Simulation summary

* phenacite-type Ge3N4, (0001) surface, d_slab = 6.2 Å: HSE06@PBE calculated band gap 2.3 eV
* zinc-blende ZnS, (110) surface, d_slab = 7.6 Å: PBE0@PBE calculated band gap 4.4 eV [expt.: bulk ZnS (zincblende, F-43m): band gap 3.68 eV (300 K)]